β-Si3N4, As_N, 1E20/cm³ uncharged As substituting for 6h N, relaxed off-site, avg. over all directions by HSE06 (partly with r²SCAN force constants) + T-matrix and Boltzmann transport (remark: the same calculation in r2SCAN missed its lab check; may not be converged in the phonon mesh; this method makes the pure crystal's conductivity far too high) → phononic thermal conductivity k_ph at 200 K 99.9 W/(m·K), phononic thermal conductivity k_ph at 400 K 59.4 W/(m·K), phononic thermal conductivity k_ph at 600 K 44.0 W/(m·K)